DFT results

formula & symmetry & theory & result & lab value \\
\hline
As6 Ti1 Y5 & C2/m & r²SCAN & mean interband ε2 from 800 to 2500 nm 8.4 & - \\
Eu1 K1 S4 Si1 & P21 & r²SCAN & shear modulus 13.6 GPa; Young's modulus 34.1 GPa; Poisson ratio 0.25; density 3.19 g/cm³; hydrostatic bulk modulus 22.0 GPa; universal anisotropy index 0.78 & Eu1 K1 S4 Si1 (monoclinic): density 3.345 g/cm³ (170 K, calculated from X-ray cell, X-ray diffraction) \\
NaOsO2F2 & P21/c & r²SCAN & computed band gap 0.8 eV & - \\
Au1 Sb1 Tl1 & Pna21 & r2SCAN+rVV10 & states at the Fermi level per eV per atom of its element (Au 5d) 0.048; states at the Fermi level per eV per atom of its element (Tl 6s) 0.035; states at the Fermi level per eV per atom of its element (Tl 6p) 0.20; states at the Fermi level per eV per atom of its element (Sb 5s) 0.026; states at the Fermi level per eV per atom of its element (Sb 5p) 0.18 & - \\
Pr2Zr2O7 & Fd-3m & r²SCAN & field gradient Vzz (Zr) 12.3 ×10²¹ V/m²; field gradient's asymmetry (Zr) 0.00; quadrupole coupling size (Zr) 52.5 MHz; highest NQR line (Zr) 15.7 MHz & - \\
Sr2AuGa3 & Pmm2 & r²SCAN & nearest neighbours (Ga–Ga) 2.51 Å; nearest neighbours (Au–Ga) 2.58 Å; nearest neighbours (Sr–Au) 3.38 Å; nearest neighbours (Sr–Ga) 3.38 Å & - \\
Rh3 Si1 Zr2 & R-3m & r²SCAN & shear modulus 88.4 GPa; Young's modulus 232 GPa; Poisson ratio 0.31; density 9.05 g/cm³; hydrostatic bulk modulus 205 GPa; universal anisotropy index 0.71 & - \\
Pt3 Y4 Zn1 & Imm2 & r²SCAN & absorption of a small sphere in water (400 to 700 nm) 22 μm²/μm³; absorption of a small sphere in water (700 to 1350 nm) 4.9 μm²/μm³ & - \\
Cu1 Ge1 Zr4 & P4/mcc & r²SCAN & mean Bader basin volume (Zr) 19.0 Å³; mean Bader basin volume (Cu) 19.7 Å³; mean Bader basin volume (Ge) 22.3 Å³ & - \\
Am2 C3 N6 & C2/m & HSE & computed band gap 2.1 eV & - \\
B2 C2 Lu1 & P4/mbm & r²SCAN & reflectance (450 nm) 22 %; reflectance (550 nm) 28 %; reflectance (633 nm) 46 %; reflectance (650 nm) 46 % & - \\
Au1 Ni4 Sc5 & P4/mmm & r²SCAN & plasma frequency 5.91 eV; rms Fermi velocity 5.56 ×10⁵ m/s; resistivity times mean free path 8.12 ×10⁻¹⁶ Ω m²; lowest plasma frequency 5.60 eV; highest plasma frequency 6.06 eV; resistivity times mean free path along best axis 7.96 ×10⁻¹⁶ Ω m² & - \\